DFT results

DFT-r2SCAN run on a-In–Ga–Zn–O with cation ratio In:Ga:Zn = 2:1:3, O atom (bonded to 2 In and 2 Zn; to 1 In and 2 Zn without the defect; 2.99 Å from the defect) at an O vacancy (charge 0; the missing O was bonded to 1 In and 3 Zn; nearest metals In at 1.4 Å, Zn at 1.9 Å, Zn at 2.0 Å, Zn at 2.2 Å and Zn at 3.2 Å) (remark: not checked against measurements; a learned potential made the glass; with the core hole its sign may differ) finished: initial-state O 1s binding-energy shift (relative to its element's mean in the defect-free film) = -0.20 eV, initial-state O 1s binding-energy shift (relative to the same atom without the defect) = 0.04 eV
DFT-r2SCAN run on amorphous Ga-Zn-O with Ga:Zn = 2:1, O atom (bonded to 3 Ga; to 2 Ga and 1 Zn without the defect; 2.02 Å from the defect) at an O vacancy holding one H (charge +1; as H on metal; the missing O was bonded to 2 Ga and 1 Zn; nearest metals Ga at 1.6 Å, Zn at 1.9 Å, Ga at 2.1 Å, Zn at 3.4 Å and Zn at 3.7 Å) (remark: not checked against measurements; a learned potential made the glass; without the cell's charged background, about 0.2 eV higher per unit of positive charge; with the core hole its sign may differ) finished: initial-state O 1s binding-energy shift (relative to its element's mean in the defect-free film) = 0.05 eV, initial-state O 1s binding-energy shift (relative to the same atom without the defect) = 0.05 eV
DFT-r2SCAN run on amorphous In-Ga-Zn oxide (In:Ga:Zn = 5:1:6), O atom (bonded to 2 In, 1 Ga and 1 Zn; 3.08 Å from the defect) at an O vacancy holding one H (charge +1; as H on metal; the missing O was bonded to 2 In and 1 Ga; nearest metals Ga at 1.8 Å, In at 2.5 Å, In at 2.5 Å, Zn at 3.2 Å and In at 3.6 Å) (remark: not checked against measurements; a learned potential made the glass; without the cell's charged background, about 0.2 eV higher per unit of positive charge; with the core hole its sign may differ) finished: initial-state O 1s binding-energy shift (relative to its element's mean in the defect-free film) = 0.01 eV, initial-state O 1s binding-energy shift (relative to the same atom without the defect) = -0.08 eV
DFT-r2SCAN run on non-crystalline Ga2O3, O atom (bonded to 3 Ga; 3.24 Å from the defect) at interstitial H (charge -1; as H on metal; nearest metals Ga at 1.6 Å, Ga at 2.5 Å, Ga at 3.0 Å, Ga at 3.2 Å and Ga at 3.3 Å) (remark: not checked against measurements; a learned potential made the glass; usually not the lowest form at this charge; includes a lasting rearrangement of the glass; without the cell's charged background, about 0.2 eV higher per unit of positive charge; with the core hole its sign may differ) finished: initial-state O 1s binding-energy shift (relative to its element's mean in the defect-free film) = 0.70 eV, initial-state O 1s binding-energy shift (relative to the same atom without the defect) = 0.11 eV
DFT-r2SCAN run on a-In–Ga–Zn–O with cation ratio In:Ga:Zn = 1:4:1, O atom (bonded to 3 Ga; 2.56 Å from the defect) at an O vacancy (charge +2; the missing O was bonded to 2 Ga and 1 Zn; nearest metals Ga at 2.1 Å, Ga at 2.4 Å, Ga at 2.8 Å, Ga at 3.0 Å and Zn at 3.2 Å) (remark: not checked against measurements; a learned potential made the glass; without the cell's charged background, about 0.2 eV higher per unit of positive charge; with the core hole its sign may differ) finished: initial-state O 1s binding-energy shift (relative to its element's mean in the defect-free film) = 0.30 eV, initial-state O 1s binding-energy shift (relative to the same atom without the defect) = 0.32 eV
DFT-r2SCAN run on amorphous Ga-Zn-O with Ga:Zn = 1:5, O atom (bonded to 4 Zn; 2.72 Å from the defect) at interstitial H (charge -1; as a hydroxyl; nearest metals Zn at 2.3 Å, Zn at 2.3 Å, Zn at 2.4 Å, Zn at 2.6 Å and Zn at 2.9 Å) (remark: not checked against measurements; a learned potential made the glass; it may ionize in a larger cell; metals trap two of the electrons, and in HSE06 such forms are almost never as stable as charge +1; includes a lasting rearrangement of the glass; without the cell's charged background, about 0.2 eV higher per unit of positive charge; with the core hole its sign may differ) finished: initial-state O 1s binding-energy shift (relative to its element's mean in the defect-free film) = 0.13 eV, initial-state O 1s binding-energy shift (relative to the same atom without the defect) = 0.14 eV
DFT-r2SCAN run on amorphous Ga-Zn-O with Ga:Zn = 5:1, O atom (bonded to 3 Ga; to 2 Ga and 1 Zn without the defect; 3.83 Å from the defect) at an O vacancy holding one H (charge -1; as H on metal; the missing O was bonded to 2 Ga and 1 Zn; nearest metals Ga at 1.4 Å, Ga at 1.8 Å, Zn at 2.8 Å, Ga at 3.2 Å and Ga at 3.3 Å) (remark: not checked against measurements; a learned potential made the glass; metals trap two of the electrons; without the cell's charged background, about 0.2 eV higher per unit of positive charge; with the core hole its sign may differ) finished: initial-state O 1s binding-energy shift (relative to its element's mean in the defect-free film) = -0.53 eV, initial-state O 1s binding-energy shift (relative to the same atom without the defect) = -0.54 eV
DFT-r2SCAN run on a-In–Ga–Zn–O with cation ratio In:Ga:Zn = 3:2:1, O atom (bonded to 2 In and 1 Ga; 2.99 Å from the defect) at an O vacancy holding one H (charge -1; as H on metal; the missing O was bonded to 2 In, 1 Ga and 1 Zn; nearest metals Zn at 1.8 Å, Ga at 2.0 Å, In at 2.2 Å, In at 2.6 Å and In at 3.3 Å) (remark: not checked against measurements; a learned potential made the glass; it may ionize in a larger cell; metals trap two of the electrons, and in HSE06 such forms are almost never as stable as charge +1; includes a lasting rearrangement of the glass; without the cell's charged background, about 0.2 eV higher per unit of positive charge; with the core hole its sign may differ) finished: initial-state O 1s binding-energy shift (relative to its element's mean in the defect-free film) = 0.41 eV, initial-state O 1s binding-energy shift (relative to the same atom without the defect) = 0.05 eV
DFT-r2SCAN run on amorphous In-Ga-O with In:Ga = 1:2, O atom (bonded to 1 In and 2 Ga; 3.15 Å from the defect) at interstitial H (charge -1; as H on metal; nearest metals Ga at 1.6 Å, Ga at 1.8 Å, Ga at 2.9 Å, Ga at 3.1 Å and In at 3.2 Å) (remark: not checked against measurements; a learned potential made the glass; usually not the lowest form at this charge; includes a lasting rearrangement of the glass; without the cell's charged background, about 0.2 eV higher per unit of positive charge; with the core hole its sign may differ) finished: initial-state O 1s binding-energy shift (relative to its element's mean in the defect-free film) = -0.32 eV, initial-state O 1s binding-energy shift (relative to the same atom without the defect) = -0.18 eV
DFT-r2SCAN run on a-In–Ga–Zn–O with cation ratio In:Ga:Zn = 2:3:1, O atom (bonded to 3 In and 1 Zn; 2.65 Å from the defect) at an O vacancy holding one H (charge -1; as H on metal; the missing O was bonded to 3 In and 1 Ga; nearest metals Ga at 2.0 Å, In at 2.3 Å, In at 2.3 Å, In at 2.4 Å and Ga at 2.8 Å) (remark: not checked against measurements; a learned potential made the glass; it may ionize in a larger cell; metals trap two of the electrons, and in HSE06 such forms are almost never as stable as charge +1; includes a lasting rearrangement of the glass; without the cell's charged background, about 0.2 eV higher per unit of positive charge; with the core hole its sign may differ) finished: initial-state O 1s binding-energy shift (relative to its element's mean in the defect-free film) = 0.28 eV, initial-state O 1s binding-energy shift (relative to the same atom without the defect) = 0.07 eV
DFT-r2SCAN run on amorphous In-Zn oxide (In:Zn = 2:1), O atom (bonded to 4 In; 3.16 Å from the defect) at an O vacancy holding one H (charge +1; as H on metal; the missing O was bonded to 3 In; nearest metals In at 2.0 Å, In at 2.3 Å, In at 2.4 Å, In at 3.1 Å and In at 3.2 Å) (remark: not checked against measurements; a learned potential made the glass; the structure isn't a minimum in HSE06; without the cell's charged background, about 0.2 eV higher per unit of positive charge; with the core hole its sign may differ) finished: initial-state O 1s binding-energy shift (relative to its element's mean in the defect-free film) = 0.49 eV, initial-state O 1s binding-energy shift (relative to the same atom without the defect) = 0.07 eV
DFT-r2SCAN run on amorphous Ga-Zn-O with Ga:Zn = 1:1, O atom (bonded to 2 Ga and 1 Zn; 2.79 Å from the defect) at an O vacancy (charge 0; the missing O was bonded to 1 Ga and 2 Zn; nearest metals Ga at 1.4 Å, Zn at 1.5 Å, Zn at 1.8 Å, Ga at 3.3 Å and Ga at 3.4 Å) (remark: not checked against measurements; a learned potential made the glass; with the core hole its sign may differ) finished: initial-state O 1s binding-energy shift (relative to its element's mean in the defect-free film) = -0.40 eV, initial-state O 1s binding-energy shift (relative to the same atom without the defect) = -0.05 eV
DFT-r2SCAN run on amorphous In-Ga-O with In:Ga = 2:1, O atom (bonded to 3 In; 3.45 Å from the defect) at an O vacancy (charge 0; the missing O was bonded to 4 In; nearest metals In at 1.8 Å, In at 1.9 Å, In at 2.4 Å, In at 2.5 Å and Ga at 3.5 Å) (remark: not checked against measurements; a learned potential made the glass; with the core hole its sign may differ) finished: initial-state O 1s binding-energy shift (relative to its element's mean in the defect-free film) = -0.45 eV, initial-state O 1s binding-energy shift (relative to the same atom without the defect) = -0.10 eV
DFT-r2SCAN run on non-crystalline InGaZnO4, O atom (bonded to 2 In, 1 Ga and 1 Zn; 3.32 Å from the defect) at an O vacancy with one H 2.6 Å away (charge -1; as H on metal; the missing O was bonded to 1 In, 1 Ga and 1 Zn; the metals nearest to the vacant site are In at 1.5 Å, Ga at 1.6 Å, Ga at 2.6 Å, Ga at 3.5 Å and Ga at 3.6 Å) (remark: not checked against measurements; a learned potential made the glass; the structure isn't a minimum in HSE06; metals trap two of the electrons, and in HSE06 such forms are almost never as stable as charge +1; without the cell's charged background, about 0.2 eV higher per unit of positive charge; with the core hole its sign may differ) finished: initial-state O 1s binding-energy shift (relative to its element's mean in the defect-free film) = -0.04 eV, initial-state O 1s binding-energy shift (relative to the same atom without the defect) = -0.09 eV
DFT-r2SCAN run on amorphous Ga-Zn oxide (Ga:Zn = 1:2), O atom (bonded to 4 Zn; 2.93 Å from the defect) at an O vacancy (charge +2; the missing O was bonded to 3 Zn; nearest metals Zn at 2.1 Å, Zn at 2.7 Å, Zn at 2.7 Å, Ga at 3.2 Å and Zn at 3.3 Å) (remark: not checked against measurements; a learned potential made the glass; includes a lasting rearrangement of the glass; without the cell's charged background, about 0.2 eV higher per unit of positive charge; with the core hole its sign may differ) finished: initial-state O 1s binding-energy shift (relative to its element's mean in the defect-free film) = 0.40 eV, initial-state O 1s binding-energy shift (relative to the same atom without the defect) = -0.04 eV
DFT-r2SCAN run on amorphous In-Ga-Zn oxide (In:Ga:Zn = 3:1:1), O atom (bonded to 2 In, 1 Ga and 1 Zn; 3.99 Å from the defect) at interstitial H (charge -1; as H on metal; nearest metals In at 1.8 Å, In at 2.0 Å, Ga at 3.2 Å, Zn at 3.3 Å and Ga at 3.5 Å) (remark: not checked against measurements; a learned potential made the glass; usually not the lowest form at this charge; without the cell's charged background, about 0.2 eV higher per unit of positive charge; with the core hole its sign may differ) finished: initial-state O 1s binding-energy shift (relative to its element's mean in the defect-free film) = -0.35 eV, initial-state O 1s binding-energy shift (relative to the same atom without the defect) = -0.02 eV
DFT-r2SCAN run on a-In–Ga–Zn–O with cation ratio In:Ga:Zn = 2:1:1, O atom (bonded to 1 In, 1 Ga and 1 Zn; 2.76 Å from the defect) at interstitial H (charge -1; as H on metal; nearest metals Ga at 1.6 Å, In at 2.6 Å, Ga at 2.7 Å, Zn at 2.7 Å and Ga at 2.8 Å) (remark: not checked against measurements; a learned potential made the glass; usually not the lowest form at this charge; without the cell's charged background, about 0.2 eV higher per unit of positive charge; with the core hole its sign may differ) finished: initial-state O 1s binding-energy shift (relative to its element's mean in the defect-free film) = -0.14 eV, initial-state O 1s binding-energy shift (relative to the same atom without the defect) = -0.10 eV
DFT-r2SCAN run on a-In–Ga–Zn–O with cation ratio In:Ga:Zn = 1:3:6, O atom (bonded to 2 In and 2 Zn; 2.76 Å from the defect) at interstitial H (charge +1; as a hydroxyl; nearest metals Zn at 2.3 Å, Ga at 2.5 Å, Ga at 2.6 Å, Zn at 2.7 Å and Ga at 3.1 Å) (remark: not checked against measurements; a learned potential made the glass; without the cell's charged background, about 0.2 eV higher per unit of positive charge; with the core hole its sign may differ) finished: initial-state O 1s binding-energy shift (relative to its element's mean in the defect-free film) = 0.25 eV, initial-state O 1s binding-energy shift (relative to the same atom without the defect) = 0.17 eV
DFT-r2SCAN run on amorphous In-Ga-O with In:Ga = 1:5, O atom (bonded to 3 Ga; to 4 Ga without the defect; 3.64 Å from the defect) at an O vacancy holding one H (charge +1; as H on metal; the missing O was bonded to 1 In and 2 Ga; nearest metals Ga at 1.7 Å, In at 2.2 Å, Ga at 2.8 Å, Ga at 3.0 Å and Ga at 3.3 Å) (remark: not checked against measurements; a learned potential made the glass; includes a lasting rearrangement of the glass; without the cell's charged background, about 0.2 eV higher per unit of positive charge; with the core hole its sign may differ) finished: initial-state O 1s binding-energy shift (relative to its element's mean in the defect-free film) = 0.30 eV, initial-state O 1s binding-energy shift (relative to the same atom without the defect) = -0.13 eV